Computed values

At the PBEsol level, LaSc₄ (space group I4/mmm) (-1.2% [001] uniaxial strain) shows a lattice constant a of 3.323 Å, a lattice constant c of 23.20 Å, a density of 4.133 g/cm³, a mean distance to the nearest neighbour of 3.230 Å, a shortest distance from Sc to its first shell of neighbours of 3.203 Å and a longest distance from Sc to its first shell of neighbours of 3.448 Å. At the r2SCAN level, strontium nitride fluoride (space group Fd-3m) shows an energy of formation of -2.1 eV per atom. At the HSEsol level, AuGaS₂ (space group I-42d) shows a calculated band gap of 1.0 eV. According to PET-OMAD-S (machine-learned potential), PbMg₄Te₃Se₂ (space group C2/m) has a bulk modulus of 50 GPa. At the rVV10 level, Ac₂NSeI (space group C2/m) shows a calculated band gap of 0.9 eV. At the r2SCAN level, LiLuAg (space group P-62m) shows an energy of formation of -0.2 eV per atom. According to r2SCAN, Sc₂Ru₃Al (space group Cmmm) has an electron-phonon coupling constant λ of 0.428 and an electrons' mean free path at 300 K of 6.893 nm. At the BLYP level, Mo₂RhCo (space group Pmmm) (+2.4% [001] uniaxial strain) shows a density of states within about 0.2 eV of the Fermi level of 0.686 states/eV per atom and a mean Fermi velocity of 4.356 10⁵ m/s.